compound, symmetry, system, method, remark, result
Mg3CdTe4, P-43m, "P(i), alloy with ordered site occupancies", DD-RSH-CAM, a lower state may be missing; a charge may not be stable; this method missed its lab check on levels, "no-phonon line energy for electron trapping by the defect in charge state 0 1.75 eV; Franck–Condon relaxation energy on electron trapping by the 0 charge state 0.36 eV; average vibrational quantum for electron capture by a centre of charge 0 32 meV; lower limit of the Huang-Rhys parameter for electron capture at q = 0 11.3; configuration-coordinate crossing-point barrier for electron capture by the 0 charge state 1.34 eV; Eem (radiative e⁻ capture, initial charge 0) 1.39 eV"
"amorphous mixed oxide of indium, gallium and zinc in the atomic proportions 1:3:6", -, "Zn atom (bonded to 4 O; 2.34 Å from the defect) at an O vacancy holding one H (charge -1; as H on metal; the missing O was bonded to 1 In, 1 Ga and 2 Zn; nearest metals Zn at 1.9 Å, Zn at 2.0 Å, Ga at 2.0 Å, In at 2.2 Å and Zn at 2.8 Å)", LAK on r²SCAN geometries, "such values missed their lab check; a learned potential made the glass; it may ionize in a larger cell; metals trap two of the electrons, and in HSE06 such forms are almost never as stable as charge +1", ⁶⁷Zn C_Q 31.7 MHz
zinc orthostannate, P4122, "Re(Zn), 4a site, CN = 6 (O), d_avg = 2.13 Å", DD-RSH-CAM, -, 300 K emission peak width (FWHM) for capture of a CBM electron by the +3 charge state 0.74 eV
reaction Ni(cyclo[CCHCHCHCH])(Cp)* → Ni(Cp)* + cyclo[CCHCHCHCH]* on Al/Ni-terminated NiAl(110), -, -, harmonic transition-state theory on r²SCAN+rVV10//rev-vdW-DF2, "the same calculation in rev-vdW-DF2 missed its lab check on barriers; an adsorbate's ring lies on the surface, and has nearly left its metal; the saddle has no imaginary mode on a rigid slab", log10 kf(200 °C) in s⁻¹ 7.0; log10 kf(300 °C) in s⁻¹ 8.0; log10 kf(400 °C) in s⁻¹ 8.7
amorphous form of Ga2O3, -, "H atom (of a hydroxyl; nearest O at 1.011 and 1.47 Å; its O has Ga at 1.99 Å (which has 5 O), Ga at 2.04 Å (5 O), Ga at 2.04 Å (5 O)) at interstitial H (charge -1; as a hydroxyl; nearest metals Ga at 2.4 Å, Ga at 2.5 Å, Ga at 2.6 Å, Ga at 2.6 Å and Ga at 2.9 Å)", r²SCAN, "such values missed their lab check, which had only other elements; a learned potential made the glass; metals trap two of the electrons; includes a lasting rearrangement of the glass", C_Q(²H) 0.163 MHz; ηQ 0.09
"hydroxylated monoclinic ZrO2(-111), with 4.5 bridging OH per nm²", -, "C atom (bonded to H and 2 N; C-N 1.33 to 1.35 Å) of intact adsorbed 1,2,4-triazole, coverage 0.75 per nm²", PBEsol ΔSCF on r²SCAN+rVV10 geometries, "its lab check passed, but had no case like this", "C 1s BE (vs. E_vac of the adsorbate-free surface, one-point calibration to experiment) 291.26 eV"
dissociation of adsorbed Ir(CH2CHCH2)(CO)3 into adsorbed Ir(CH2CCH2)(CO)3 and H on NH-precovered Ir(111) (5.6 NH per nm²), -, lateral cell area: 1.61 nm², harmonic transition-state theory on rev-vdW-DF2, "this method missed its lab check on clean surfaces' barriers; the layer has a lower arrangement that the search missed; the layer rearranges into a higher form than its reference, and a lower one may exist; the search may have missed a lower arrangement of the layer; may be too fast, as any rise to the separated fragments isn't counted", "log10(reaction probability per collision from the gas) at 300 °C, site blocking by the layer ignored 0.0"
the aqueous cleavage of the Mo-N bond of MoO2(OH)-NHMoO2OH (a cluster model of the oxidised surface of a nitride of Mo) by acid hydrolysis with H3O⁺, -, "3 further explicit waters, etchant at 1 mol/L, hydrolysis", ωB97M-V/SMD//B3LYP-D4, "this method missed its lab check; the metal has fewer neighbors than in many solids, so may react far more easily than its film; the metal may hold too few waters; ωB97M-V's barriers on metals are below measured ones; forms with a further bridge, which can be much lower, were left out", "gas-phase ΔEel part of the activation Gibbs energy at 25 °C -20.2 kJ mol⁻¹; ΔΔG‡_solv (continuum model, 25 °C) 53.7 kJ mol⁻¹; zero-point correction to the Gibbs free energy barrier at 25 °C -2.7 kJ mol⁻¹; thermal enthalpy contribution to the Gibbs free energy of activation at 25 °C -4.0 kJ mol⁻¹; activation entropy term −TΔS‡ at 25 °C 7.8 kJ mol⁻¹"
amorphous HfO2/monolayer WSe2 stack, -, "Se vacancy with added 2 F (charge 0; 1.3 Å into the monolayer WSe2 from the interface; nearest its centre are F at 1.0 Å, F at 1.4 Å and W at 2.6 Å) in a stack", PBEsol on HSE06+D3(BJ) geometries, atoms' shifts narrowly missed their lab check; one small model of the interface, defect-induced initial-state Se 3d CLS of a single atom at 3.7 Å from the centre of the defect 0.21 eV; defect-induced initial-state W 4f CLS of a single atom at 4.0 Å from the centre of the defect 0.17 eV; defect-induced initial-state O 1s CLS of a single atom at 4.1 Å from the centre of the defect -0.23 eV; defect-induced initial-state O 1s CLS of a single atom at 4.2 Å from the centre of the defect -0.28 eV; defect-induced initial-state W 4f CLS of a single atom at 4.4 Å from the centre of the defect 0.16 eV; defect-induced initial-state W 4f CLS of a single atom at 4.5 Å from the centre of the defect 0.18 eV
Si vacancy near the interface in a HfO2/SiO2/Si(110) stack, -, "6.5 Å into the Si from interface 4, the lower (110) face of Si against SiO2, at a site bonded to 4 Si", HSE06, one site in one model; a nearby site is lower; a lower state of another sort isn't counted; this method missed its lab check; includes rebonding, "defect level for the vertical transition from charge -1 to -2, measured from the silicon valence band edge 1.26 eV; ionic relaxation energy in charge state -2 after a vertical transition from charge state -1 0.37 eV; defect level for the vertical transition from charge -2 to -1, measured from the silicon valence band edge 0.61 eV; ionic relaxation energy in charge state -1 after a vertical transition from charge state -2 0.27 eV; ΔQ (-1/-2) 11.7 amu^½ Å"
tantalum mononitride, Fm-3m, "freestanding 3.08 nm thick membrane with (100) surface orientation, made, number of atomic layers: 14, T: 300 K, transport axis: [001]", r²SCAN, not checked against measurements; partly reconstructed from the ideal cut, Sharvin conductance per width GSh/W at a Fermi-level offset of -0.2 eV 48.5 G₀/nm; Sharvin conductance per width GSh/W at a Fermi-level offset of -0.1 eV 50.3 G₀/nm; Sharvin conductance per width GSh/W at a Fermi-level offset of +0.1 eV 51.2 G₀/nm; Sharvin conductance per width GSh/W at a Fermi-level offset of +0.2 eV 50.7 G₀/nm
amorphous InGaZnO4 surface at a coverage of 6.9 OH per nm², -, "C atom (bonded to 3 H and N; C-N 1.46 Å; one of 2 alike) of intact adsorbed Hf(NEtMe)4, surface coverage 0.43 nm⁻²", HSE06 ΔSCF on r²SCAN+rVV10 geometries, "not checked against measurements; one small patch, and a learned potential made the glass; the surface is metastable, as it has a lower form; at best metastable, as a reacted form is lower", "C 1s core-level shift (CLS) vs. C bonded to 3 H and N in gas-phase TEMAH, averaged over 4 such atoms -0.92 eV"
"gallium zinc oxide (amorphous, 1 Ga per 2 Zn)", -, "Ga atom (bonded to 4 O; 3.05 Å from the defect) at interstitial H (charge -1; as H on metal; nearest metals Zn at 1.6 Å, Zn at 1.6 Å, Ga at 3.0 Å, Zn at 3.5 Å and Zn at 3.6 Å)", r²SCAN, such values missed their lab check; a learned potential made the glass; usually not the lowest form at this charge; includes a lasting rearrangement of the glass, C_Q (e²qQ/h) of ⁷¹Ga -11.7 MHz; ηQ 0.30
bare RuAl(110), -, "ordered monolayer of the phosphonic acid C18H39O3P (R-PO(OH)2 → RPO3H* + ½ H2, R = octadecyl)", r²SCAN+rVV10 on rev-vdW-DF2 geometries, this kind of calculation missed its lab check; r2SCAN+rVV10's magnetism here may be an artefact, "surface density that minimises the energy per molecule, of the two values 3.19 and 3.99 3.19 molecules/nm²"
Nb_2/α-Al2O3(0001) (clean surface), -, unreacted adsorbed state, PBEsol, the same calculation in r2SCAN+rVV10 missed its lab check, energy of the heaped or upright form relative to the flat-lying form 0.48 eV
reaction Mo(C6H6)2* → Mo(cyclo[CCHCHCHCHCH])(C6H6)* + H* on Si-terminated tetragonal MoSi2(112) precovered with 1.2 C6H6 per nm², -, lateral cell area: 1.65 nm², harmonic transition-state theory on optB88-vdW//rev-vdW-DF2, "the same calculation in rev-vdW-DF2 missed its lab check on clean surfaces' barriers; an adsorbed state may be short-lived; may be too fast, as any rise to the separated fragments isn't counted", log10 kf(200 °C) in s⁻¹ 0.3; log10 kf(300 °C) in s⁻¹ 2.3; log10 kf(400 °C) in s⁻¹ 3.8